First-principles data

At the PBEsol level, trigonal lanthanum yttriate (#156) (uniaxially strained by +3% along [11-20]) shows a lowest optical phonon at the zone centre (negative if imaginary) of 119.7 cm⁻¹, a mean electronic relative permittivity of 4.710 and a long-wavelength refractive index (mean over directions) of 2.170.
According to PBE, a 2D sheet of GST-124 has a lowest optical phonon at the zone centre (negative if imaginary) of 28.81 cm⁻¹.
According to PET-OMAD-S (machine-learned potential), tetragonal Li6SiWTe8 (#111) has a lowest optical phonon at the zone centre (negative if imaginary) of -26.56 cm⁻¹.
At the r2SCAN+D3(BJ)-ATM level, rhombohedral MgZnO2 (magnesium zinc oxide) (#160) (under biaxial strain of +2.4% in the (0001) plane) shows a lowest optical phonon at the zone centre (negative if imaginary) of 128.1 cm⁻¹, a mean electronic relative permittivity of 3.525, a long-wavelength refractive index (mean over directions) of 1.877 and a birefringence (extraordinary less ordinary index) of -0.048.
At the PBEsol level, TaNbN (P4/nmm) shows a lowest optical phonon at the zone centre (negative if imaginary) of 100.0 cm⁻¹.
According to PW91, zinc-blende gallium mononitride (under biaxial strain of +2.4% in the (110) plane) has a lowest optical phonon at the zone centre (negative if imaginary) of 510.4 cm⁻¹.
According to SevenNet-0+D3(BJ) (machine-learned potential), Zr3N4 (I-43d) has a lowest optical phonon at the zone centre (negative if imaginary) of 87.02 cm⁻¹.
At the GFN1-xTB (tight binding) level, bulk Janus 3R-MoSSe (under biaxial strain of -3% in the (0001) plane) (remark: doubtful: it relaxed to a cell whose proportions differ from the given one's by over 8%) shows a lowest optical phonon at the zone centre (negative if imaginary) of 174.6 cm⁻¹.
According to SevenNet-l3i5 (machine-learned potential), cubic Na2KTlF6 (sodium potassium thallium fluoride) (#225) has a lowest optical phonon at the zone centre (negative if imaginary) of -118.9 cm⁻¹.
At the PBEsol level, cubic Cu2AuSb (copper gold antimonide) (#216) shows a lowest optical phonon at the zone centre (negative if imaginary) of 53.23 cm⁻¹.
According to rigid-ion Morse (force field), tetragonal CaBaGe2O6 (#123) has a lowest optical phonon at the zone centre (negative if imaginary) of 138.1 cm⁻¹.
According to PBE, cubic rubidium hexafluoronickelate(IV) (#225) has a lowest optical phonon at the zone centre (negative if imaginary) of 69.33 cm⁻¹, a mean electronic relative permittivity of 2.259, a long-wavelength refractive index (mean over directions) of 1.503 and a birefringence (extraordinary less ordinary index) of 0.000.
At the GFN1-xTB (tight binding) level, monoclinic GeSi7 (#6) (uniaxially strained by -2.4% along [001]) shows a lowest optical phonon at the zone centre (negative if imaginary) of 71.17 cm⁻¹.
At the MACE-MPA-0+D3(BJ) (machine-learned potential) level, Ga2TeSe (P-6m2) (at 4 GPa) shows a lowest optical phonon at the zone centre (negative if imaginary) of 24.54 cm⁻¹.
At the SevenNet-0 (machine-learned potential) level, YScAl2N4 (P2/m) shows a lowest optical phonon at the zone centre (negative if imaginary) of 114.8 cm⁻¹.
According to MACE-MPA-0 (machine-learned potential), cubic AlScO3 (aluminum scandium oxide) (#221) has a lowest optical phonon at the zone centre (negative if imaginary) of -249.2 cm⁻¹.